DFT results

DFT-r2SCAN gives orthorhombic intermetallic Ca2NiSn3 [#69] an atomic volume of 26.3 A^3/atom.

DFT-HSE06 predicts that HgAs [R-3m] has a computed direct band gap of 1.32 eV, a computed band-gap energy (incl. SOC) of 0.38 eV and a computed SOC-corrected minimum direct gap of 1.21 eV.

r2SCAN shifted to the HSE06 gap gives cubic Fr2RbCmF6 [#225] a long-wavelength index of refraction of 1.51, a high-frequency dielectric constant of 2.28, a refractive index n (λ = 589 nm) of 1.52, an Abbe no. of 80, a direct optical absorption onset E_onset at 1 μm⁻¹ of 7.60 eV and a computed E_onset − Eg of 2.34 eV.

DFT-HSE06 predicts that monoclinic C6H21Cl3N2 [#4] has a computed electronic band gap of 7.00 eV.

r2SCAN+rVV10 gives VRuBi [P4/nmm] a CIELAB lightness L* of 80, an a* value of -1, a b* value of -2 and a C* (CIELAB color) of 2.

DFT-r2SCAN predicts that monoclinic intermetallic Co2Ni4Pt3 [#12] has an orbital-resolved DOS at EF for Co 3d (eV⁻¹ per Co atom) of 0.99, an orbital-resolved DOS at EF for Ni 3d (eV⁻¹ per Ni atom) of 0.80 and an orbital-resolved DOS at EF for Pt 5d (eV⁻¹ per Pt atom) of 0.41.

DFT-r2SCAN gives monoclinic CaAs2O6 [#15] a m* of holes at 2° from the a-axis of 0.90 m_0 and a hole effective mass at 2° from the normal to the ab plane of 2.4 m_0.

r2SCAN+U gives orthorhombic MnAl2TeO8 [#65] a Weiss temperature of -21 K.

r2SCAN shifted to the HSE06 gap predicts that rhombohedral sodium yttrium plutonium sulfide Na4YPu3S8 [#166] has an index of refraction at 589 nm for light polarized perpendicular to the c-axis of 2.58 and a real part of the refractive index for E ∥ c at 589 nm of 2.18.

DFT-r2SCAN predicts that tetragonal intermetallic La2RhPt4Ga3 [#115] has an orbital-resolved DOS at EF for La 5d (eV⁻¹ per La atom) of 0.70, an orbital-resolved DOS at EF for La 4f (eV⁻¹ per La atom) of 0.10, an orbital-resolved DOS at EF for Rh 4d (eV⁻¹ per Rh atom) of 1.62, an orbital-resolved DOS at EF for Pt 5d (eV⁻¹ per Pt atom) of 0.31, an orbital-resolved DOS at EF for Ga 4s (eV⁻¹ per Ga atom) of 0.13 and an orbital-resolved DOS at EF for Ga 4p (eV⁻¹ per Ga atom) of 0.43.

DFT-r2SCAN gives orthorhombic bismuth aluminum oxide BiAlO3 [#26] an electron mass parallel to the a-axis of 0.35 m_0, an electron mass parallel to the c-axis of 0.37 m_0 and an electron effective mass along [010] of 0.37 m_0.

r2SCAN+rVV10 predicts that rhombohedral CrGeOS [#160] has a worst-axis ρ0λ of 238 ×10⁻¹⁶ Ω m².